{"compound": "amorphous multicomponent oxide with In, Ga and Zn cations in a mole ratio of 2:1:1", "system": "In atom (bonded to 5 O; 3.33 Å from the defect) at an O vacancy (charge +2; the missing O was bonded to 1 In and 2 Ga; nearest metals Ga at 1.7 Å, Ga at 2.2 Å, In at 2.3 Å, Zn at 3.1 Å and In at 3.3 Å)", "method": "DFT-r2SCAN", "remark": "not checked against measurements; a learned potential made the glass; includes a lasting rearrangement of the glass; without the cell's charged background, about 0.2 eV higher per unit of positive charge; with the core hole its sign may differ", "In 1s XPS binding energy shift (initial-state approximation) referenced to the mean of all In sites in the defect-free film [eV]": -0.35, "initial-state In 1s core-level shift (CLS) from the same atom's binding energy in the pristine structure [eV]": -0.42}
{"compound": "amorphous In₂O₃", "system": "In atom (bonded to 6 O; 2.50 Å from the defect) at interstitial H (charge +1; as a hydroxyl; nearest metals In at 2.4 Å, In at 2.4 Å, In at 2.5 Å, In at 2.7 Å and In at 3.5 Å)", "method": "DFT-r2SCAN", "remark": "not checked against measurements; a learned potential made the glass; the structure isn't a minimum in HSE06; without the cell's charged background, about 0.2 eV higher per unit of positive charge; with the core hole its sign may differ", "In 1s XPS binding energy shift (initial-state approximation) referenced to the mean of all In sites in the defect-free film [eV]": -0.36, "initial-state In 1s core-level shift (CLS) from the same atom's binding energy in the pristine structure [eV]": 0.03}